We ran LAK with a full core hole on r2SCAN geometries on an O atom (neighbours Ga at 1.85 Å (which has 4 O), Ga at 1.92 Å (4 O), Zn at 1.95 Å (3 O); 1.98 Å from the defect) at an O vacancy (charge +2; the missing O was bonded to 2 Ga and 1 Zn; nearest metals Ga at 2.3 Å, Zn at 2.3 Å, Ga at 2.4 Å, Ga at 3.1 Å and Ga at 3.4 Å) in a-Ga-Zn-O (cation ratio Ga:Zn = 2:1) (broadened by 1 eV, energy scale aligned to the experimental peak of ZnO) (remark: not checked against measurements; a learned potential made the glass) and found that its peak cross-section of the O K-edge absorption (1st of 4 peaks) is 1.28 Mb, its peak cross-section of the O K-edge absorption (2nd of 4 peaks) is 0.92 Mb, its peak cross-section of the O K-edge absorption (3rd of 4 peaks) is 0.56 Mb and its peak cross-section of the O K-edge absorption (4th of 4 peaks) is 0.42 Mb.
We ran r2SCAN with a full core hole on an O atom (neighbours Ga at 1.82 Å (which has 4 O), Ga at 1.83 Å (4 O), Zn at 2.11 Å (5 O); 2.65 Å from the defect) at an O vacancy (charge +2; the missing O was bonded to 3 Ga; nearest metals Ga at 2.3 Å, Ga at 2.3 Å, Ga at 2.6 Å, Ga at 2.8 Å and Ga at 3.5 Å) in a-Ga-Zn-O (cation ratio Ga:Zn = 5:1) (broadened by 1 eV, energy scale aligned to the experimental peak of ZnO) (remark: not checked against measurements; a learned potential made the glass) and found that its peak cross-section of the O K-edge absorption (1st of 2 peaks) is 1.04 Mb and its peak cross-section of the O K-edge absorption (2nd of 2 peaks) is 0.57 Mb.
We ran LAK with a full core hole on r2SCAN geometries on an O atom (neighbours Ga at 1.84 Å (which has 4 O), In at 2.09 Å (5 O), In at 2.30 Å (6 O)) in a-In-Ga-O (cation ratio In:Ga = 3:1) (sample 8, generated by quenching, no defect introduced, smeared by 1 eV, energy axis anchored to the peak position measured for ZnO) (remark: not checked against measurements; a learned potential made the glass) and found that its peak cross-section of the O K-edge absorption (1st of 3 peaks) is 0.83 Mb, its peak cross-section of the O K-edge absorption (2nd of 3 peaks) is 0.86 Mb and its peak cross-section of the O K-edge absorption (3rd of 3 peaks) is 0.61 Mb.
We ran r2SCAN with a full core hole on an O atom (neighbours Ga at 1.91 Å (which has 5 O), In at 2.08 Å (5 O), In at 2.12 Å (6 O)) in amorphous In-Ga-Zn-O (In:Ga:Zn = 3:2:1) (sample 3, generated by quenching, no defect introduced, smeared by 1 eV, energy axis anchored to the peak position measured for ZnO) (remark: not checked against measurements; a learned potential made the glass) and found that its peak cross-section of the O K-edge absorption (1st of 3 peaks) is 1.13 Mb, its peak cross-section of the O K-edge absorption (2nd of 3 peaks) is 0.74 Mb and its peak cross-section of the O K-edge absorption (3rd of 3 peaks) is 0.38 Mb.
We ran r2SCAN with half a core hole on an O atom (neighbours Ga at 1.87 Å (which has 4 O), Ga at 1.88 Å (5 O), Ga at 1.91 Å (5 O)) in a-In-Ga-O (cation ratio In:Ga = 1:5) (sample 7, generated by quenching, no defect introduced, smeared by 1 eV, energy axis anchored to the peak position measured for ZnO) (remark: not checked against measurements; a learned potential made the glass) and found that its peak cross-section of the O K-edge absorption (1st of 3 peaks) is 1.03 Mb, its peak cross-section of the O K-edge absorption (2nd of 3 peaks) is 1.01 Mb and its peak cross-section of the O K-edge absorption (3rd of 3 peaks) is 0.95 Mb.
When an O atom (neighbours Zn at 1.93 Å (which has 4 O), Zn at 1.93 Å (4 O), Zn at 1.93 Å (4 O)) in amorphous In-Ga-Zn-O (In:Ga:Zn = 2:1:3) (sample 2, generated by quenching, no defect introduced, smeared by 1 eV, energy axis anchored to the peak position measured for ZnO) is calculated with LAK with a full core hole on r2SCAN geometries (remark: not checked against measurements; a learned potential made the glass), the peak cross-section of the O K-edge absorption (1st of 2 peaks) is 1.12 Mb and the peak cross-section of the O K-edge absorption (2nd of 2 peaks) is 0.39 Mb.
When an O atom (neighbours Ga at 1.83 Å (which has 4 O), Zn at 1.91 Å (4 O), Zn at 1.97 Å (4 O); 2.53 Å from the defect) at an O vacancy (charge 0; the missing O was bonded to 2 In and 2 Zn; nearest metals In at 1.6 Å, In at 1.9 Å, Zn at 2.4 Å, Zn at 3.1 Å and Ga at 3.6 Å) in amorphous InGaZnO4 of low density (5.53 g/cm³) (1 eV broadening, energy scale calibrated to ZnO's measured peak) is calculated with r2SCAN with half a core hole (remark: not checked against measurements; a learned potential made the glass), the peak cross-section of the O K-edge absorption (1st of 3 peaks) is 1.30 Mb, the peak cross-section of the O K-edge absorption (2nd of 3 peaks) is 0.53 Mb and the peak cross-section of the O K-edge absorption (3rd of 3 peaks) is 0.37 Mb.
When an O atom (neighbours Zn at 1.94 Å (which has 4 O), Zn at 1.94 Å (4 O), In at 2.14 Å (6 O); 3.61 Å from the defect) at an O vacancy (charge 0; the missing O was bonded to 1 In and 3 Zn; nearest metals In at 1.8 Å, Zn at 1.9 Å, Zn at 2.1 Å, Zn at 2.7 Å and Zn at 3.7 Å) in amorphous In-Ga-Zn oxide (In:Ga:Zn = 5:1:6) (1 eV broadening, energy scale calibrated to ZnO's measured peak) is calculated with r2SCAN with half a core hole (remark: not checked against measurements; a learned potential made the glass), the peak cross-section of the O K-edge absorption (1st of 4 peaks) is 1.14 Mb, the peak cross-section of the O K-edge absorption (2nd of 4 peaks) is 0.94 Mb, the peak cross-section of the O K-edge absorption (3rd of 4 peaks) is 0.50 Mb and the peak cross-section of the O K-edge absorption (4th of 4 peaks) is 0.52 Mb.